Task: estimate the HSE06 result for Cd3HgS3Se (Pm).
Answer: Cd–neighbour distance averaged over the 4 closest atoms 2.575 Å

Q: What does r²SCAN give for Mg2ZnCd3O6 (P1)?
A: The Cd–neighbour distance averaged over the 4 closest atoms is 2.192 Å.

Task: estimate the PBEsol result for MgCdAg2Sc2Te6 (P1).
Answer: Cd–neighbour distance averaged over the 4 closest atoms 2.818 Å

Q: What does r²SCAN give for CdHg3ZnSTe4 (Cm)?
A: The Cd–neighbour distance averaged over the 4 closest atoms is 2.725 Å and the Hg–neighbour distance averaged over the 4 closest atoms is 2.809 Å.

Q: What does PBEsol give for MgZnCdSe2Te (P1)?
A: The Cd–neighbour distance averaged over the 4 closest atoms is 2.696 Å.

Task: estimate the r²SCAN result for Zn3CdIn2P2N8 (P1).
Answer: Cd–neighbour distance averaged over the 4 closest atoms 2.210 Å

Task: estimate the r²SCAN result for ordered CdS0.25Se0.75 (Pm).
Answer: Cd–neighbour distance averaged over the 4 closest atoms 2.629 Å